DFT results

Q: What does DFT (PBEsol) give for the (110) surface of MnAl [Pm-3m] (10.3 Å film)?
A: The work function is 4.76 eV.

Q: What does hybrid DFT (HSE06) give for the (110) facet of vanadium antimonide V5Sb4 [I4/m] (13.8 Å thick film)?
A: The work function is 4.44 eV.

Q: What does DFT (LDA) give for a nanosheet of zirconium tantalum telluride Zr3TaTe8 [R-3m] (2-layer stack)?
A: The work function is 4.97 eV.

Q: What does DFT (PBEsol) give for the (001) facet of V11Pt intermetallic [Immm] (18.7 Å thick film)?
A: The work function is 4.82 eV.